Simulation summary

amorphous multicomponent oxide with In, Ga and Zn cations in a mole ratio of 4:1:1, In atom (bonded to 6 O at 2.12 to 2.29 Å), defect-free, melt-quenched sample 7; r2SCAN (remark: such values missed their lab check, which had only other elements; a learned potential made the glass); C_Q(¹¹⁵In) -183 MHz; EFG asymmetry parameter η 0.63